Crystal	Symmetry	Functional	Electronic density of states near the Fermi level (within about 0.2 eV) [states/eV per atom]	⟨vF⟩ [10⁵ m/s]	Polarization-averaged intraband plasma energy [eV]	ħω_p,c [eV]	ρ × λ (directional average) [10⁻¹⁶ Ω m²]	Product of resistivity and electron mean free path in the ab plane [10⁻¹⁶ Ω m²]
3R-CaGe2	R-3m	DFT-PBEsol	0.180	4.567	2.247	2.735	52.72	62.05